First-principles data

crystal & symmetry & system & theory & WF [eV] \\
\hline
Zn$_4$Ga$_5$Al$_2$ & C2/m & (100) surface, t$_{film}$ = 10.4 Å & PBEsol & 4.09 \\